First-principles data

Task: estimate the LAK on r2SCAN geometries result for an H atom (of a hydroxyl; nearest O at 0.973 and 2.10 Å; its O has Ga at 1.86 Å (which has 4 O), Zn at 1.95 Å (4 O)) at interstitial H (charge +1; as a hydroxyl; nearest metals Ga at 2.4 Å, Zn at 2.6 Å, Zn at 2.9 Å, Ga at 3.2 Å and Zn at 3.2 Å) in amorphous Ga-Zn oxide (Ga:Zn = 1:1) (remark: such values missed their lab check, which had only other elements; a learned potential made the glass; includes a lasting rearrangement of the glass).
Answer: ²H QCC (C_Q) 0.271 MHz and quadrupole asymmetry parameter η 0.09

Q: What does HSE06 on r2SCAN geometries give for an H atom (neighbours Ga at 1.55 Å (which has 4 O), Ga at 1.94 Å (3 O); nearest O at 2.44 and 2.46 Å) at an O vacancy holding one H (charge -1; as H on metal; the missing O was bonded to 3 Ga; nearest metals Ga at 1.7 Å, Ga at 1.8 Å, Ga at 2.2 Å, Zn at 2.9 Å and Ga at 3.1 Å) in amorphous Ga-Zn mixed oxide with a molar Ga-to-Zn ratio of 2:1 (remark: such values missed their lab check, which had only other elements; a learned potential made the glass; metals trap two of the electrons)?
A: The ²H QCC (C_Q) is 0.089 MHz and the quadrupole asymmetry parameter η is 0.06.

Q: What does DFT (r2SCAN) give for an H atom (neighbours Ga at 1.54 Å (which has 3 O); nearest O at 2.77 and 2.82 Å) at an O vacancy holding one H (charge -1; as H on metal; the missing O was bonded to 3 Ga; nearest metals Ga at 1.5 Å, Ga at 1.9 Å, Ga at 2.0 Å, Zn at 2.5 Å and Zn at 3.4 Å) in amorphous Ga-Zn mixed oxide with a molar Ga-to-Zn ratio of 1:2 (remark: such values missed their lab check, which had only other elements; a learned potential made the glass; it may ionize in a larger cell; metals trap two of the electrons, and in HSE06 such forms are almost never as stable as charge +1)?
A: The ²H QCC (C_Q) is 0.078 MHz and the quadrupole asymmetry parameter η is 0.01.

Q: What does DFT (r2SCAN) give for an H atom (neighbours In at 1.96 Å (which has 5 O), In at 2.25 Å (5 O), In at 2.37 Å (5 O); nearest O at 2.64 and 2.67 Å) at an O vacancy holding two H (charge +2; as one H on metal and a hydroxyl; the missing O was bonded to 4 In; nearest metals In at 2.1 Å, In at 2.3 Å, In at 2.3 Å, In at 2.6 Å and Ga at 3.5 Å) in amorphous In-Ga-Zn oxide (In:Ga:Zn = 3:1:2) (remark: such values missed their lab check, which had only other elements; a learned potential made the glass)?
A: The ²H QCC (C_Q) is 0.028 MHz and the quadrupole asymmetry parameter η is 0.25.

Task: estimate the LAK on r2SCAN geometries result for an H atom (neighbours Ga at 1.65 Å (which has 3 O), In at 2.11 Å (5 O); nearest O at 2.69 and 2.76 Å) at an O vacancy holding one H (charge +1; as H on metal; the missing O was bonded to 2 In and 1 Ga; nearest metals Ga at 1.9 Å, In at 2.1 Å, In at 2.7 Å, In at 3.3 Å and In at 3.5 Å) in amorphous In-Ga mixed oxide with a molar In-to-Ga ratio of 2:1 (remark: such values missed their lab check, which had only other elements; a learned potential made the glass).
Answer: ²H QCC (C_Q) 0.067 MHz and quadrupole asymmetry parameter η 0.17

Task: estimate the HSE06 on r2SCAN geometries result for an H atom (of a hydroxyl; nearest O at 0.981 and 2.13 Å; its O has Zn at 2.06 Å (which has 4 O), In at 2.28 Å (5 O), In at 2.38 Å (5 O)) at interstitial H (charge +1; as a hydroxyl; nearest metals Zn at 2.4 Å, In at 2.7 Å, In at 2.7 Å, Zn at 2.9 Å and Zn at 3.0 Å) in amorphous oxide with a metal composition of In:Ga:Zn = 2:1:3 (remark: such values missed their lab check, which had only other elements; a learned potential made the glass).
Answer: ²H QCC (C_Q) 0.253 MHz and quadrupole asymmetry parameter η 0.04

Q: What does DFT (r2SCAN) give for an H atom (neighbours In at 1.73 Å (which has 4 O); nearest O at 2.60 and 2.72 Å) at an O vacancy holding two H (charge 0; as two H on metals; the missing O was bonded to 2 In and 1 Ga; nearest metals Ga at 1.7 Å, In at 2.2 Å, In at 2.2 Å, In at 3.6 Å and Ga at 3.7 Å) in amorphous In-Ga oxide (In:Ga = 1:1) (remark: such values missed their lab check, which had only other elements; a learned potential made the glass)?
A: The ²H QCC (C_Q) is 0.059 MHz and the quadrupole asymmetry parameter η is 0.14.

Q: What does HSE06 on r2SCAN geometries give for an H atom (neighbours Zn at 1.60 Å (which has 3 O), In at 1.96 Å (4 O); nearest O at 2.53 and 2.81 Å) at an O vacancy holding one H (charge -1; as H on metal; the missing O was bonded to 3 In and 1 Zn; nearest metals Zn at 1.7 Å, In at 1.9 Å, In at 2.7 Å, Zn at 3.1 Å and In at 3.2 Å) in amorphous oxide with a metal composition of In:Ga:Zn = 5:1:6 (remark: such values missed their lab check, which had only other elements; a learned potential made the glass; metals trap two of the electrons, and in HSE06 such forms are almost never as stable as charge +1)?
A: The ²H QCC (C_Q) is 0.083 MHz and the quadrupole asymmetry parameter η is 0.07.